Computed values

Crystal	Symmetry	System	Theory	Remark	Result
BaF2 (111) surface	-	top Ba atom (originally bonded to 7 F), in-plane supercell area: 1.48 nm2	r2SCAN+rVV10	-	Bader charge of the Ba atom 1.72 e; length of the Ba atom's shortest bond to the surface 2.64 Å
Pt(111) with 3.7×10¹⁴ cm⁻² Cl adsorbed on the terrace	-	etch step *PtCl + *Cl → PtCl2(g) (the Pt is an adatom, and takes Cl from the terrace), in-plane supercell area: 1.07 nm2	rev-vdW-DF2//r2SCAN+rVV10	not checked against measurements; a higher saddle may lie on the way; its electronic state is in doubt; the saddle may be that of another motion	activation barrier 0.16 eV; reverse barrier (from the adsorbed products) 0.39 eV
hydroxylated α-cristobalite SiO2(101) with 4.9 single silanols per nm²	-	reaction O-HfCl3* + NH3 → O-HfCl2(NH2)* + HCl (co-reactant's ligand exchange; following O-H* + HfCl4 → O-HfCl3* + HCl; the grafted Hf is bonded to one O and one OH of the surface), 1.63 nm² simulation cell	ωB97M-V//r2SCAN+rVV10	not checked against measurements	adsorption energy before reaction (negative if bound) -1.25 eV; reaction energy (from the separated reactants to the separated products) 0.89 eV; reaction energy (from the separated reactants to the separated products, at the best site found) 0.82 eV; reaction energy (from the separated reactants to the adsorbed products, before desorption) 0.59 eV; desorption energy of the gaseous product 0.30 eV
IrHF + F⁻ channel of DEA to gaseous IrHF2	-	-	B2GP-PLYP-D3(BJ)//ωB97X-D3(BJ)	not checked against measurements; a ground state's spin is unsure	thermochemical threshold energy at 0 K 1.37 eV
adsorbate-free TiN(100) versus a-Si3N4 with coverages of 4.3 NH2 nm⁻² and 4.3 NH nm⁻²	-	initial uptake of bis(cyclopentadienyl)ruthenium after the inhibitor acetic acid (100 Pa; a layer with a one-molecule gap in each cell wherever it stays), gas-phase precursor at a pressure of 10 Pa	transition-state theory on r2SCAN+rVV10 (no better than guessing on published processes)	this method missed its lab check on sticking probabilities; first steps on ideal surfaces, not a film's selectivity; one patch of a glass that a learned potential made; the slab has a lower form; this approach missed its lab check on selectivity; uptake on TiN(100) is rough	log10 of the uptake rate on TiN(100) over that on Si3N4 (150 °C) 25.8; log10 of the uptake rate on TiN(100) over that on Si3N4 (250 °C) 21.1; log10 of the uptake rate on TiN(100) over that on Si3N4 (350 °C) 17.8
CuZn	Pm-3m	shear displacement by [001] across the (110) plane	RPBE on r2SCAN geometries	not checked against measurements	unstable stacking fault energy (also relaxed sideways) 339 mJ/m²
amorphous Ta2O5 with 4.7×10¹⁴ OH/cm²	-	reaction O-[C5H13O2Si]* + MoO2Cl2 → O-MoO2Cl* + [C5H13O2Si]Cl at a full inhibitor layer of trimethoxy(propyl)silane (bound by Si(nPr)(OMe)3 + H* → SiC5H13O2* + CH4O; 1.6 per nm²), less one molecule per cell,, 1.27 nm² periodic slab model	HSE06-D3(BJ)//r2SCAN+rVV10	not checked against measurements; one patch of a glass that a learned potential made; the separated products may be too high; the slab has a lower form	reaction energy (from the separated reactants to the separated products) 0.56 eV
bulk HfF4	C2/c	etch reaction HfF4(s) + H(Me2amd)(g) → HfF3(Me2amd)(g) + HF(g) (Me2amd = N,N'-dimethylacetamidinate)	r2SCAN+rVV10	-	overall reaction energy per atom removed 2.92 eV
Ru(C6H6)(tmm) adsorbed on Ru(0001) precovered with 12.6 O per nm²	-	1.59 nm² cell, tmm: trimethylenemethane	optB88-vdW//rev-vdW-DF2	the same calculation in rev-vdW-DF2 missed its lab check on clean surfaces; includes a transfer of charge that depends on the cell, and is probably overstated	adsorption energy (negative if bound) -1.25 eV
gas-phase dissociation CHCl=CHCl⁻ (much stretched) → CHClCH⁻ (as loosely held pieces) + Cl	-	parent molecule: (Z)-1,2-dichloroethylene	ωB97M-V//ωB97X-D3(BJ)	not checked against measurements	dissociation energy at 0 K 0.89 eV
Mo(PF3)3 adsorbed on the Mo/N-terminated (001) surface of β-Mo2N	-	-	optB88-vdW//rev-vdW-DF2	the same calculation in rev-vdW-DF2 missed its lab check	formation energy (against Mo(s), HF(g), PH3(g) and H2(g)) -7.74 eV
F-43m 3C-SiC with Al impurities filling 3.12% of the Si sites (N_Al = 1.5×10²¹ cm⁻³)	-	regularly spaced neutral dopants, constrained to the pristine r2SCAN cell	r2SCAN	not checked against measurements	change from spin-orbit coupling in the Fermi level's depth in the band (undoped host with as many holes in rigid bands) 0.005 eV